DFT results

LAK gives Na2TlAsO4 [I-42m] (same cell size and shape as Na2TlPO4) a hole effective mass (harmonic mean over directions) of 1.289 m₀.
r2SCAN predicts that Fe7Pt [Cmmm] has a near-Fermi-level density of states (DOS, window half-width ≈ 0.2 eV) of 0.629 states/eV per atom, a spin polarization ratio near the Fermi energy of -55.69 % and a largest atomic spin magnetic moment of 2.874 μB.
EV93 predicts that NbV5 [Cmmm] (-1.5% biaxial strain in the (001) plane) has a near-Fermi-level density of states (DOS, window half-width ≈ 0.2 eV) of 1.691 states/eV per atom.
SOGGA gives Pb2SnS3 [Immm] (starting from the Immm structure) a bulk modulus K of 62 GPa.